Simulation summary

| formula | case | method | remark | defect transition level (+2/+1) above EV of ZnO [eV] |
|---|---|---|---|---|
| O vacancy with 2 N in place of 2 O beside it near the interface of amorphous Al2O3 on ZnO(11-20) | 0.5 Å into the amorphous Al2O3 from interface 1 | DFT-r2SCAN | one site in one model; one charge is only metastable; the glass itself may hold the carrier; a nearby site is lower; a lower state of another sort isn't counted; the same calculation in HSE06 missed its lab check | -0.72 |